Calculated properties

Ti5P3 [Pnma] | DFT-r2SCAN | nearest neighbours (Ti–P): 2.37 Å